r2SCAN on an unrelaxed geometry taken from a crystal run on gaseous Cr(C14H17)2 (C14H17 has SMILES Cc1cc2c(C)c(C)c(C)c(C)c2[cH-]1), from the crystal with space group C2/c, Z = 2 per primitive cell finished: energy of the S = 2 state relative to the S = 1 state = 47 kJ/mol, energy of the S = 0 state relative to the S = 1 state = 103 kJ/mol